## UAuGa (space group #194)
DFT-PBEsol results
formation energy from the elements: -0.26 eV per atom